First-principles data

With rev-vdW-DF2//r²SCAN+rVV10, we obtain for the etch step *InCl + Cl2(g) → *InCl-Cl + Cl (on 1 As), where Cl is shared with In (Cl2 splitting its Cl-Cl bond; once the site has reacted with 1 Cl2) on bare InAs(110) (1.57 nm² cell) (remark: not checked against measurements; a barrierless path may exist; a higher saddle may lie on the way; a lower path may exist; the saddle covers only a later part of the step; the saddle covers only part of the step) an activation barrier in the reverse direction of 0.17 eV.
With RPBE//r²SCAN+rVV10, we obtain for the reaction BH3(g) → BH2* + H* (dissociative adsorption) at neighbouring atoms of two dimers in one row (bare Si and bare Si) on 2×1 reconstruction of the clean Si(001) surface (2.36 nm² slab cell) (remark: r2SCAN+rVV10 missed its lab check on barriers; a higher saddle may lie on the way; the path was followed in a higher electronic state; the saddle covers only a later part of the step; the saddle covers only part of the step) a ΔE‡_rev of 0.37 eV.
With rev-vdW-DF2//r²SCAN+rVV10, we obtain for the etch step *AlBr + HBr(g) → *AlBr-Br + H (on 1 Br) (HBr splitting its H-Br bond; once the site has reacted with 1 HBr) on adsorbate-free amorphous Al2O3 (initial-state d(Al–O) = 1.71, 1.79, 1.82 Å, d(Al–Br) = 2.27 Å, 1.11 nm² surface cell) (remark: not checked against measurements; a lower path may exist; one patch of a glass that a learned potential made; other bonds change too; the product isn't quite the equation's) a backward activation energy Ea,b of 0.67 eV.
With r²SCAN+rVV10, we obtain for an O vacancy near the interface of amorphous Hf0.5Zr0.5O2 on amorphous SiO2 (0.3 Å into the amorphous Hf0.5Zr0.5O2 from interface 1, total charge 0, reaction: the O vacancy + H2 → 2 H on its cations) (remark: one path at one site in one model; the H2 is bound to the site; not checked against measurements) an energy of the transition state relative to the final state of 1.25 eV.
With HISS, we obtain for Si dangling bond with two Si and one O back bonds near the Si(001)/HfO2 interface (0.4 Å into the Si from interface 1, the upper (001) face of Si against HfO2, total charge 0, reaction: Si-H → bare Si + H in a nearby bond) (remark: one path at one site in one model; the products have a lower arrangement; the same calculation in HSE06 missed its lab check) an energy of the transition state relative to the final state of 0.22 eV and a ΔE = E_final − E_initial of 2.84 eV.
Calculations on the reaction NH3(g) + H* → NH2* + H2(g) (exchange with a surface group; the molecule's H atom bonds to the surface group's H atom, and the rest of the molecule stays on the surface) at a surface In atom on otherwise bare InN(11-20) (1.40 nm² slab cell) with HSE06-D3(BJ)//r²SCAN+rVV10 (remark: not checked against measurements; a higher saddle may lie on the way; a lower path may exist; the barrier may be largely the molecule's release from another site; the saddle covers only a later part of the step; the saddle covers only part of the step) yield a ΔE‡_rev (adsorbed products) of 0.09 eV.
With r²SCAN+rVV10, we obtain for the etch step *Ga + *OH + HF(g) + HF(g) → *Ga-F + HF(g) + H2O(g) (HF turning OH into H2O, with a second HF as the proton's relay) on hydroxylated β-Ga2O3(010), with 5.8 terminal OH and 5.8 bridging OH per nm² (1.37 nm² cell) (remark: not checked against measurements; a higher saddle may lie on the way; the saddle covers only a later part of the step; the saddle covers only part of the step) a ΔE‡_rev (adsorbed products → TS) of 0.46 eV.
Calculations on the etch step (*O)3Si(OH) + HF(g) + NH3(g) → (*O)2SiF(OH) + *OH + NH3(g) (HF breaking the Si-O back bond, with NH3 as the proton's relay) on hydroxylated α-cristobalite SiO2(101) surface with a single-silanol density of 4.9 OH/nm² (lateral cell area of 1.63 nm²) with RPBE//r²SCAN+rVV10 (remark: r2SCAN+rVV10 missed its lab check on barriers; a barrierless path may exist; a higher saddle may lie on the way; the product is barely a minimum; the saddle covers only a later part of the step; the saddle covers only part of the step) yield a barrier for the reverse step, starting from the adsorbed products of 0.01 eV.
Calculations on a Si dangling bond (backed by three Si) near the interface of Al2O3 on Si(001) (0.9 Å into the Si from interface 1, the upper (001) face of Si against Al2O3, total charge -1, reaction: Si-H + H in a bond of the channel → bare Si + H2) with HSE06 hybrid DFT (remark: one path at one site in one model; the atom ends bonded to another, not bare; the bonds that change differ from those named; the products have a lower arrangement; this method missed its lab check) yield an energy of the transition state relative to the final state of 1.12 eV and a ΔE = E_final − E_initial of 0.94 eV.
With RPBE, we obtain for V_O near the orthorhombic Hf0.5Zr0.5O2(100)/amorphous Al2O3 interface (0.8 Å into the orthorhombic Hf0.5Zr0.5O2 from interface 1, total charge 0, reaction: the O vacancy + H2 → 2 H on its cations) (remark: one path at one site in one model; the bonds that change differ from those named; a carrier stays in the bands, so the reacting atoms have another charge; not checked against measurements) an energy of the transition state relative to the final state of 0.60 eV.
With r2SCAN meta-GGA, we obtain for a Si dangling bond (backed by three O) near the interface of SiO2 on the polar faces of 4H-SiC (4.6 Å into the amorphous SiO2 from interface 1, the Si face, (0001), of 4H-SiC against SiO2, total charge 0, reaction: Si-H + H2S → Si-SH + H2) (remark: one path at one site in one model; an end point may not be fully relaxed; the path dips below its end; the products have a lower arrangement; not checked against measurements) an energy of the transition state relative to the final state of 2.23 eV and a ΔE = E_final − E_initial of -0.25 eV.
Calculations on the etch step NF3(g) → F (on 1 C) + NF2 (near the surface, with no covalent bond to it) (NF3 breaking its N-F bond) on bare diamond(100)-(2×1) with unbuckled dimers (periodic slab with a lateral area of 1.01 nm²) with rev-vdW-DF2//r²SCAN+rVV10 (remark: not checked against measurements; a structure isn't fully relaxed; its electronic state is in doubt; r2SCAN+rVV10's magnetism here may be an artefact) yield a backward activation energy Ea,b of 1.73 eV.
With RPBE, we obtain for a regular Zn–O bond near the a-Al2O3/ZnO(11-20) interface (0.1 Å into the ZnO from interface 1, total charge 0, reaction: Zn-O + H2 → Zn-H + H-O) (remark: one path at one site in one model; not checked against measurements) an energy of the transition state relative to the final state of 0.44 eV.
Calculations on the etch step (*Ge)2GeI2 + I2(g) → (*Ge)GeI3 + *GeI (I2 breaking the Ge-Ge back bond; once the site has reacted with 1 HI) on H-terminated Ge(111) with one H per top-layer Ge atom (lateral cell area of 1.25 nm²) with HSE06-D3(BJ)//r²SCAN+rVV10 with a ωB97M-V cluster correction (remark: r2SCAN+rVV10 missed its lab check on barriers; a ligand bridges two atoms, which the equation doesn't show; a lower path may exist; other bonds change too) yield an activation barrier in the reverse direction of 0.65 eV.
Calculations on the etch step *GaBr + HBr(g) → *GaBr-Br + H (on 1 As), where Br is shared with Ga (HBr splitting its H-Br bond; once the site has reacted with 1 HBr) on clean GaAs(110) surface (periodic slab with a lateral area of 1.35 nm²) with rev-vdW-DF2//r²SCAN+rVV10 (remark: not checked against measurements; a barrierless path may exist; a higher saddle may lie on the way; the molecule first splits at other atoms; the saddle covers only a later part of the step; the saddle covers only part of the step) yield a backward activation energy Ea,b of 0.09 eV.
Calculations on the etch step (*Si)GeCl3 → *SiCl + GeCl2(g) (GeCl2 leaving; once the site has reacted with 2 Cl2) on Si0.5Ge0.5(100)-2×1 with one Cl saturating the dangling bond of each dimer atom (at the Ge that starts bonded to Cl at 2.18, Cl at 2.18, Cl at 2.20, Cl at 2.77 and Si at 2.53 Å, whose 2.18 Å bond breaks, whose 2.53 Å bond breaks, 1.22 nm² cell) with rev-vdW-DF2//r²SCAN+rVV10 (remark: r2SCAN+rVV10 missed its lab check on barriers; a lower path may exist; includes the strain of a crowded layer; may include the relief of strain in an etched pit; one random arrangement of the alloy; other bonds change too) yield a ΔE‡_rev (adsorbed products → TS) of 1.08 eV.
With RPBE, we obtain for an O vacancy near the interface of amorphous HfO2 on monolayer WSe2 (6.3 Å into the amorphous HfO2 from interface 1, total charge 0, reaction: among the atoms of the O vacancy + H2, a step that breaks Hf-O, Hf-O, Hf-O and Hf-H and forms Hf-H and Hf-O) (remark: one path at one site in one model; a more direct path may be much lower; the H2 is bound to the site; a doubtful saddle; no saddle lies above both ends; more than one step, with one saddle converged; not checked against measurements) an energy of the transition state relative to the final state of 1.48 eV.
With RPBE, we obtain for a two-Al-backed O dangling-bond trap near the amorphous Al2O3/single-layer MoS2 interface (1.7 Å into the amorphous Al2O3 from interface 1, total charge 0, reaction: O-H + H′2 → O-H′ + HH′) (remark: one path at one site in one model; an end point may not be fully relaxed; more than one step, with one saddle converged; not checked against measurements) an energy of the transition state relative to the final state of 1.05 eV.
With HISS, we obtain for an As dangling bond (backed by one Al, one Ga and one In) near the interface of Al2O3 on As-terminated In0.5Ga0.5As(001) (1.0 Å into the In0.5Ga0.5As from interface 2, the lower As-terminated (001) face of In0.5Ga0.5As against Al2O3, total charge 0, reaction: As• + H2O → As-OH + H) (remark: one path at one site in one model; the dangling bond's spin starts on another atom; a route with other bond changes is lower; the released atom ends up bonded, not free; an end point may not be fully relaxed; the climb out of an intermediate well exceeds this barrier; more than one step, with one saddle converged; HSE06 and r2SCAN have different tops; not checked against measurements) an energy of the transition state relative to the final state of 0.08 eV.
Calculations on the oxygen monovacancy in the near-interface region of HfO2/SiO2 on (001) Si0.75Ge0.25 under Si-matched in-plane strain (0.3 Å into the Si0.75Ge0.25 from interface 1, the upper (001) face of Si0.75Ge0.25 against SiO2, total charge 0, reaction: Si-Si + H2S → Si-SH + H-Si) with HSE06 hybrid DFT (remark: one path at one site in one model; an end point may not be fully relaxed; more than one step, with one saddle converged; the path dips below its end; not checked against measurements) yield an energy of the transition state relative to the final state of 0.55 eV.
With HSE06-D3(BJ)//r²SCAN+rVV10, we obtain for the etch step (*N)2SiF2 + Cl(g) → (*N)SiClF2 + *N• (Cl• breaking the Si-N back bond, from the Si side; once the site has reacted with 1 HF) on amorphous Si3N4 with 4.3 F and 4.3 NH per nm² (1.16 nm² cell, Si site starting with 1.58 and 1.58 Å bonds to F and 1.73 and 1.74 Å bonds to N) (remark: this method missed its lab check on barriers; a barrierless path may exist; a higher saddle may lie on the way; a lower path may exist; any barrier to the etchant's arrival is left out; its edge-sharing tetrahedra may be unusually reactive; one patch of a glass that a learned potential made; one site of one small amorphous model; semilocal DFT tends to lower or remove radicals' barriers; the product is barely a minimum; the saddle covers only a later part of the step; the saddle covers only part of the step; the surface is metastable, as it has a lower form) an activation barrier in the reverse direction of 0.00 eV.
With RPBE//r²SCAN+rVV10, we obtain for the ligand transfer F* + AlCl(CH3)2 → CH3* + AlFCl(CH3), which hands CH3 to a top In atom (originally bonded to 3 O and 3 F; already with 2 CH3 in place of as many F; already 2.7 Å from its original site) on In2O3(111) (bixbyite, Ia-3, fluorinated surface, 3.4 F/nm²) (lateral cell area of 1.78 nm²) (remark: r2SCAN+rVV10 missed its lab check on barriers; other bonds change too; the barrier may be largely the molecule's release from another site) a barrier for the reverse step, starting from the adsorbed products of 1.22 eV.
Calculations on V_O near the orthorhombic HfO2(100)/amorphous SiO2 interface (5.0 Å into the amorphous SiO2 from interface 1, total charge 0, reaction: Si-Si + a free H atom → Si• + H-Si, or a bridge of H) with LC-ωPBE (remark: one path at one site in one model; an end point may not be fully relaxed; may include a change elsewhere in the stack; more than one step, with one saddle converged; the path dips below its end; not checked against measurements) yield an energy of the transition state relative to the final state of 1.31 eV.
With r²SCAN+rVV10, we obtain for a Ge dangling bond (backed by two Si and one Ge) near the interface of SiO2 on relaxed Si0.5Ge0.5(001) (0.9 Å into the Si0.5Ge0.5 from interface 1, total charge 0, reaction: Ge• + NH3 → Ge-NH2 + H) (remark: one path at one site in one model; the bonds that change differ from those named; the released atom ends up bonded, not free; not checked against measurements) an energy of the transition state relative to the final state of 0.09 eV.